The H interstitial next to a Ta substitutional on Hf (H_{i}–Ta_{Hf}) in monoclinic hafnium(IV) oxide (energetically preferred configuration in each charge state) was studied in DD-r2SCAN (remark: the pair may not be bound; not checked against measurements), where its lowest eigenvalue of the elastic dipole tensor in charge state +2, with the Fermi level at the VBM (positive for lattice expansion) equals -10.2 eV, its middle eigenvalue of the elastic dipole tensor, charge state +2, EF at the valence band maximum (positive for lattice expansion) equals -2.9 eV and its elastic dipole tensor, max. principal value (q = +2, EF at VBM, > 0 for expansion) equals 1.9 eV. Within HSE06, a Fe substitutional on Ge (Fe_{Ge}) in argutite (germanium(IV) oxide) (energetically preferred configuration in each charge state) (remark: the supercell may bias an open shell's anisotropy; not checked against measurements) is found to have a lowest eigenvalue of the elastic dipole tensor in charge state +1, with the Fermi level at the VBM (positive for lattice expansion) of -3.7 eV, a middle eigenvalue of the elastic dipole tensor, charge state +1, EF at the valence band maximum (positive for lattice expansion) of -1.9 eV and an elastic dipole tensor, max. principal value (q = +1, EF at VBM, > 0 for expansion) of 2.7 eV. Within DD-r2SCAN, a P substitutional on Si next to a Cl substitutional on C (P_{Si}–Cl_{C}) in 4H-carborundum in P6_3mc, No. 186 (energetically preferred configuration in each charge state) (remark: not checked against measurements) is found to have a lowest eigenvalue of the elastic dipole tensor in charge state +2, with the Fermi level at the VBM (positive for lattice expansion) of 7.2 eV, a middle eigenvalue of the elastic dipole tensor, charge state +2, EF at the valence band maximum (positive for lattice expansion) of 15.4 eV and an elastic dipole tensor, max. principal value (q = +2, EF at VBM, > 0 for expansion) of 23.3 eV. Within r²SCAN, a substitutional S impurity next to a substitutional Ga impurity (S_{Si}–Ga_{Si}) in elemental silicon (energetically preferred configuration in each charge state) is found to have a lowest principal value of the force dipole tensor at defect charge q = 0 (positive when it dilates the crystal) of -1.2 eV, a median of the three elastic dipole tensor eigenvalues for the defect with charge 0 (positive when the crystal tends to expand) of 2.1 eV and a P1 in the 0 charge state (elastic dipole principal values ordered P1 ≥ P2 ≥ P3, positive for dilatation of the crystal) of 2.1 eV.